Computed values

When the reaction Ru(EtCp)2(g) + SiH3N(CH3)2(g) → RuSi(s) + 2 cyclo[C(CHCH3)CHCHCHCH](g) + CH3NCH2(g) + 3 H2(g) is calculated with rev-vdW-DF2 (remark: this method missed its lab check, putting depositions too far uphill), the electronic reaction energy is 2.53 eV, the reaction free energy with each gas at 1 bar (200 °C) is -0.78 eV, the reaction free energy with each gas at 1 bar (300 °C) is -1.35 eV and the reaction free energy with each gas at 1 bar (400 °C) is -1.93 eV. When β-Ga2O3 (C2/m) with I on 2.78% of the O sites (1.6×10²¹ cm⁻³) (periodic array of neutral dopants, site beside 3 Ga (1 of them tetrahedral), at the undoped r2SCAN lattice, no spin-orbit coupling) is calculated with TASK on r²SCAN geometries (remark: not checked against measurements; forms that distort the whole host were lower; the Fermi level is uncertain), the Fermi level above the conduction band edge is 1.286 eV. When monoclinic ZrO2 (P21/c) with uncompensated O vacancies on 1.56% of O sites (coherent with the polar phase's (111) plane at +2% biaxial strain, in its own energetically preferred orientation, Zr32O63 simulation cell) is calculated with LDA (remark: not checked against measurements), the shortest edge of the pseudocubic cell is 4.919 Å, the middle edge of the pseudocubic cell is 5.060 Å and the longest edge of the pseudocubic cell is 5.301 Å. We ran r²SCAN+rVV10 on one Mo atom on free-standing pristine monolayer 1T-ZrS2 (remark: not checked against measurements) and found that its barrier to pass through the sheet from where it lands is 2.63 eV. We ran r²SCAN+rVV10 on a single Rh adatom at an A step (with a square microfacet), with Ag in every second site of its edge, of Rh(111) (remark: this method missed its lab check on barriers; the adatom is metastable, as it's lower once it enters or rearranges the surface; the slab's magnetism may be an artefact; the added element's arrangement is assumed) and found that its hopping barrier on the upper terrace is 0.280 eV, its hopping barrier along the step's foot is 0.692 eV, its Ehrlich-Schwoebel barrier by a hop (descent saddle less terrace saddle) is 0.975 eV and its Ehrlich-Schwoebel barrier by exchange (descent saddle less terrace saddle) is 0.197 eV. We ran r2SCAN on a Zn atom (bonded to 4 O; to 5 O without the defect; 1.88 Å from the defect) at an O vacancy (charge 0; the missing O was bonded to 2 In and 2 Zn; nearest metals Zn at 1.5 Å, Zn at 1.9 Å, In at 1.9 Å, In at 2.4 Å and Ga at 3.5 Å) in melt-quenched amorphous InGaZnO4 (quench rate 270 K/ps) (remark: not checked against measurements; a learned potential made the glass; with the core hole its sign may differ) and found that its initial-state Zn 1s binding-energy shift (relative to its element's mean in the defect-free film) is 0.64 eV and its initial-state Zn 1s binding-energy shift (relative to the same atom without the defect) is 0.58 eV. When the reaction [C4H9S]* + HfCp(NMe2)3 → NMe2* + [C4H9S]Hf(C5H5)(NMe2)2 (HfCp(NMe2)3 = (cyclopentadienyl)tris(dimethylamido)hafnium) at a full inhibitor layer of butanethiol (bound by BuSH + OH* → C4H9S* + H2O; 3.3 per nm²) on amorphous HfO2 with 6.7 OH per nm² (1.19 nm² cell) is calculated with ωB97M-V//r²SCAN+rVV10 (remark: not checked against measurements; from a constrained structure, not a true saddle; one patch of a glass that a learned potential made), the transition-state energy (relative to the separated reactants) is 0.18 eV and the activation barrier (from the adsorbed state) is 1.19 eV. When the recoil ejection of SiCl from the surface of H/Si(100)-(2×1) (1 H per dimer atom, then H → Cl at 6.8 nm⁻²) (recoil: 9.526 eV to whole SiCl, direction: outward normal, Si-Si bonds to surface: 3, depth of group's Si below highest atom: 1.94 Å, cell: 1.18 nm², temperature: 0 K, one trajectory) is calculated with r²SCAN molecular dynamics, the rise of the SiCl (at 9.72 fs) is 0.51 Å, the rise of the SiCl (at 20.19 fs) is 1.01 Å, the rise of the SiCl (at 33.85 fs) is 1.55 Å, the rise of the SiCl (at 50.62 fs) is 2.07 Å, the rise of the SiCl (at 69.29 fs) is 2.55 Å and the rise of the SiCl (at 91.66 fs) is 3.03 Å. We ran ωB97M-V//ωB97X-D3(BJ) on the gas-phase dissociative electron attachment e⁻ + SiMe2(nPr) → SiMe2 + nPr⁻ (remark: not checked against measurements) and found that its thermochemical threshold energy at 0 K is 2.47 eV. When the H-elimination step cyclo[CH2CH2CH2CH2CH]* → cyclo[CH2CH2CH2CHCH]* + H* on a NiSi(111) slab with Ni/Si termination is calculated with rev-vdW-DF2, the C-H distance in the transition state (breaking bond) is 1.99 Å, the magnitude of the transition state's imaginary frequency (rigid slab) is 403 cm-1, the net Bader charge on the adsorbate in the transition state is -0.73 e and the zero-point correction to the forward barrier is -0.18 eV. When perovskite CaZrO3 ((111) film at +2% biaxial strain, space group P21/c, pseudocubic axes a ≤ b ≤ c) is calculated with PBEsol (remark: not checked against measurements), the lattice constant a is 4.004 Å, the lattice constant b is 4.004 Å, the lattice constant c is 4.040 Å, the volume per formula unit is 64.70 Å³, the mean bond angle at the anions that join octahedra is 145.4 degrees and the largest deviation of a cell angle from 90° is 1.9 degrees. When Ti-doped wurtzite Al0.75Sc0.25N with Ti on 18.8% of cation sites and charge-compensating vacancies on 6.25% of cation sites (zero stress, one Al24Sc12Ti9N48 special quasirandom structure (SQS)) is calculated with HSE06 on r²SCAN+rVV10 geometries (remark: this method missed its lab check), the calculated band gap (counting any defect levels) is 2.84 eV. We ran PBE0-D3(BJ) on the gas-phase reaction TaCl2(OH)3 → TaCl(OH)3 + Cl and found that its bond dissociation enthalpy at 298 K is 414.4 kJ/mol and its reaction entropy at 298 K and 1 bar is 149 J/(mol K). We ran B3LYP-D4/C-PCM with no outer waters on the aqueous [Co(CHO2)(H2O)5]⁺ ion (octahedral, quartet, ligand bound by 1 carboxyl O; ligand, in any protonation state: formate) and found that its bond length from Co to the ligand's carboxyl O is 2.074 Å, its shortest bond length from Co to water is 2.120 Å and its longest bond length from Co to water is 2.145 Å. We ran HSE06 ΔSCF on r²SCAN+rVV10 geometries on a Cl atom (bonded to Hf, and to Al of the surface; Cl-Hf 2.56 Å, Cl-surface Al 2.29 Å) of intact adsorbed HfCl4 on bare, unpassivated (0001) surface of the α polymorph of Al2O3 (surface coverage 0.73 nm⁻²) (remark: its lab check passed, but had no case like this; at best metastable, as a reacted form is lower) and found that its core-level Cl 2p3/2 binding energy (from the vacuum level of the adsorbate-free surface, calibrated to one measured line) is 205.15 eV. We ran r²SCAN ΔSCF on r²SCAN+rVV10 geometries on an O atom (in HO2; bonded to H and O) of reacted O3 (split into OH (with H from the slab, on Si) and HO2 (with H from the slab, on Si)) on H-terminated 4H-SiC(0001) (one H per surface Si) (surface coverage 1.02 nm⁻²) (remark: not checked against measurements; other products may be lower; less sure, as electrons probably drifted into a level that the hole pulls down) and found that its core-level O 1s binding-energy shift (relative to O bonded to O in gaseous O3) is -3.10 eV and its final-state (screening) part of the O 1s shift (relative to O bonded to O in gaseous O3) is -2.34 eV. When thermal ALD of RhSi on Si-terminated MnP-type RhSi(011) (axes b < a < c) from RhF6, then SiHCl3, then H2 (doses: 10 Pa for 2 s then 100 Pa for 10 s then 100 Pa for 10 s, with 5 s purges) is calculated with a mean-field microkinetic model on RPBE//rev-vdW-DF2 (worse than guessing on published processes) (remark: this model missed its lab check; saturation is unsure, as dense layers rebuild the surface; no growth of RhSi; that may be false, as this functional puts deposition too far uphill), the net Rh growth per cycle (200 °C) is 0.00 atoms/nm² and the net Si growth per cycle (200 °C) is 0.00 atoms/nm². We ran r²SCAN+rVV10//rev-vdW-DF2 on W(110) with adsorbed W(C6H6)2 (remark: the same calculation in rev-vdW-DF2 missed its lab check on binding energies) and found that its harmonic free energy of adsorption at 10 Pa (200 °C) is -1.10 eV, its harmonic free energy of adsorption at 10 Pa (300 °C) is -0.86 eV and its harmonic free energy of adsorption at 10 Pa (400 °C) is -0.61 eV. When *MoO2(C2H5)Br → *MoO2(C2H4)Br + *H over Mo(110) is calculated with harmonic transition-state theory on optB88-vdW//rev-vdW-DF2 (remark: the same calculation in rev-vdW-DF2 missed its lab check on barriers), the log10 of the forward rate constant in s⁻¹ (200 °C) is 6.8, the log10 of the forward rate constant in s⁻¹ (300 °C) is 7.8, the log10 of the forward rate constant in s⁻¹ (400 °C) is 8.6 and the log10 of the backward rate constant in s⁻¹ (300 °C, per site at unit coverages) is 2.8. When a H interstitial in BN (boron nitride) in F-43m (net charge +1 e) is calculated with r²SCAN + T-matrix (remark: not checked against measurements; the defect's scattering is probably a little low; a weak resonance can come from the cell's size; rough, as an atom is too loosely held to be harmonic), the resonant phonon-scattering frequency is 9.1 THz. When the reaction Ru(cyclo[C(C(CH3)2)CHCHC(CH3)CHCH])* → Ru* + cyclo[C(C(CH3)2)CHCHC(CH3)CHCH]* on Ru(0001) is calculated with rev-vdW-DF2 (remark: the barrier may be too low, as DFT didn't follow the whole path), the Ru-C distance in the transition state (breaking bond) is 3.01 Å, the magnitude of the transition state's imaginary frequency (rigid slab) is 23 cm-1, the net Bader charge on the adsorbate in the transition state is -0.52 e and the zero-point correction to the forward barrier is 0.00 eV. When gaseous RhH (name: rhodium monohydride) is calculated with binary-encounter-Bethe (BEB) theory on Hartree-Fock orbitals with an ωB97M-V threshold (remark: not checked against measurements; Hartree-Fock's electronic state may differ from DFT's), the electron-impact ionization rate coefficient (Maxwellian electrons, kT = 2 eV) is 3.8e-16 m³/s, the electron-impact ionization rate coefficient (Maxwellian electrons, kT = 3 eV) is 2.4e-15 m³/s, the electron-impact ionization rate coefficient (Maxwellian electrons, kT = 5 eV) is 1.3e-14 m³/s and the electron-impact ionization rate coefficient (Maxwellian electrons, kT = 10 eV) is 5.5e-14 m³/s. When SiH3* on tetragonal MoSi2(110) (Mo/Si termination) is calculated with rev-vdW-DF2, the shortest bond from adsorbate Si to surface Si is 2.33 Å, the shortest bond from adsorbate Si to surface Mo is 2.62 Å, the shortest bond from adsorbate H to surface Mo is 1.85 Å and the longest Si-H bond length within the adsorbate is 1.69 Å. We ran r2SCAN on a trivalent silicon defect (neighbors: 2 Ge + 1 Si) near the interface of Si-lattice-matched strained Si0.75Ge0.25(001) with a HfO2-on-SiO2 dielectric (0.6 Å into the Si0.75Ge0.25 from interface 4, the lower (001) face of Si0.75Ge0.25 against SiO2, total charge -1, reaction: Si-H + H in a bond of the channel → bare Si + H2) (remark: one path at one site in one model; the bonds that change differ from those named; only H's modes are counted, with one too many at the saddle; the same calculation in HSE06 missed its lab check) and found that its zero-point correction to the forward barrier (with hydrogen) is -0.077 eV, its zero-point correction to the forward barrier (with deuterium) is -0.055 eV, its zero-point correction to the reverse barrier (with hydrogen) is -0.025 eV, its zero-point correction to the reverse barrier (with deuterium) is -0.018 eV, its zero-point correction to the reaction energy (with hydrogen) is -0.052 eV and its zero-point correction to the reaction energy (with deuterium) is -0.037 eV. We ran harmonic transition-state theory on optB88-vdW//rev-vdW-DF2 on the reaction Ti(N(CH3)2)2Cl2* + Si* → Ti(N(CH3)2)2Cl* + SiCl* on Si-terminated C54-TiSi2(111) (remark: the same calculation in rev-vdW-DF2 missed its lab check on barriers; the barrier may be too low, as DFT didn't follow the whole path) and found that its log10 of the backward rate constant in s⁻¹ (300 °C, per site at unit coverages) is 10.0. When HfWSi in Pnma (r²SCAN meta-GGA geometry, axes labelled c, a, b from longest to shortest) is calculated with r2SCAN, the mean Fermi velocity is 4.63 ×10⁵ m/s. We ran rev-vdW-DF2 on the reaction Ti(N(CH3)2)Cl* → TiCl* + N(CH3)2* on Al-terminated γ-TiAl(110) (remark: this method missed its lab check) and found that its activation barrier from the adsorbed reactant is 1.09 eV. When acetone adsorbed on amorphous SiO2 with a methylated surface, used as a model of SiOCH, having 2.8 Si-CH3 and 1.4 OH per square nanometer (slab cell with a surface area of 1.45 nm²) is calculated with r²SCAN+rVV10 (remark: one patch of a glass that a learned potential made; the slab may have a lower form), the shortest distance from the molecule's O to the surface's H is 1.70 Å and the net Bader charge of the adsorbed molecule is 0.03 e. When gaseous FeCl(CO)3⁻ (triplet, anion of: tricarbonylchloroiron) is calculated with ωB97X-D3(BJ), the Fe-Cl distance is 2.259 Å, the Fe-C distance (center to ligand) is 1.826 Å, the C-Fe-C angle is 98 degrees and the C-Fe-Cl angle is 119 degrees. When the gas-phase ion-pair formation e⁻ + InMe(nBu) → InMe⁻ + nBu⁺ (rearranged) + e⁻ is calculated with B2GP-PLYP-D3(BJ)//ωB97X-D3(BJ) (remark: not checked against measurements), the thermochemical threshold energy at 0 K is 7.81 eV. We ran scalar-relativistic r²SCAN on an isolated pair of neutral Pt and Au atoms (lowest electronic state found, the interaction energy over the bare nuclei's repulsion) (remark: not checked against measurements; lacks spin-orbit coupling, which matters here) and found that its screening function (1.2 Å apart) is 0.00187, its screening function (1.3 Å apart) is 0.00130, its screening function (1.4 Å apart) is 0.000883, its screening function (1.5 Å apart) is 0.000588, its screening function (1.6 Å apart) is 0.000379 and its screening function (1.8 Å apart) is 0.000127. We ran r²SCAN+rVV10//rev-vdW-DF2 on the reaction CoH* + H* → Co* + H2* on Co(0001) (remark: this method puts whole depositions too far uphill) and found that its reaction energy (each species adsorbed separately) is 0.60 eV.